{"compound": "wurtzite AlN", "system": "defect pair of a Zr-on-Al substitution and an O-on-N substitution, charge +1, spin 1/2, about Cs symmetry, nucleus: Al with 4 N at 1.86 to 1.90 Å, 3.19 Å from the atom with the most spin, mean of 2 alike", "method": "PBEsol on HSE06 geometries", "e²qQ/h of ²⁷Al [MHz]": -2.75, "net unpaired spin inside the atomic Voronoi polyhedron [electrons]": 0.007}
{"compound": "diamond-cubic Ge", "space_group": "Fd-3m", "system": "defect pair of substitutional S and substitutional Al, at the measured lattice, charge 0, spin 1/2, about C3v symmetry, nucleus: Al with 1 S at 2.41 Å and 3 Ge at 2.46 Å, part of the defect, 3.95 Å from the atom with the most spin", "method": "DD-PBE0 on HSE06 geometries", "remark": "the cell is far too small for this state; sensitive to the k-mesh", "e²qQ/h of ²⁷Al [MHz]": 12.3, "net unpaired spin inside the atomic Voronoi polyhedron [electrons]": 0.013}
{"compound": "alpha-Al2O3", "space_group": "R-3c", "system": "interstitial Ru, charge +3, spin 1/2, about C1 symmetry, nucleus: Al with 6 O at 1.85 to 1.99 Å, 3.37 Å from the atom with the most spin, the lower in isotropic coupling's size of 2 such", "method": "HSE", "e²qQ/h of ²⁷Al [MHz]": 1.49, "EFG asymmetry parameter η": 0.64, "net unpaired spin inside the atomic Voronoi polyhedron [electrons]": 0.003, "local s-channel spin population (PAW-sphere projection) [electrons]": 0.001, "integrated p spin density inside the atomic PAW sphere [electrons]": 0.002, "d-orbital spin population in the atom's PAW sphere [electrons]": 0.001}
{"compound": "rutile GeO2", "system": "defect pair of an Al-on-Ge substitution and an Al-on-Ge substitution, charge -1, spin 1/2, about Cs symmetry, nucleus: Al with 6 O at 1.84 to 2.01 Å, part of the defect, 2.01 Å from the atom with the most spin", "method": "DD-PBE0 on HSE06 geometries", "e²qQ/h of ²⁷Al [MHz]": -4.72, "net unpaired spin inside the atomic Voronoi polyhedron [electrons]": -0.007}